compound	case	method	remark	initial-state O 1s binding-energy shift (relative to its element's mean in the defect-free film) [eV]	initial-state O 1s binding-energy shift (relative to the same atom without the defect) [eV]
a-InGaZnO4 model prepared by cooling at 270 K/ps	O atom (bonded to 3 In and 1 Zn; to 4 In and 1 Zn without the defect; 3.42 Å from the defect) at interstitial H (charge -1; as a hydroxyl; nearest metals Zn at 2.4 Å, Zn at 2.5 Å, In at 2.7 Å, In at 2.8 Å and Ga at 3.2 Å)	r2SCAN	not checked against measurements; a learned potential made the glass; metals trap two of the electrons, and in HSE06 such forms are almost never as stable as charge +1; without the cell's charged background, about 0.2 eV higher per unit of positive charge; with the core hole its sign may differ	-0.01	-0.21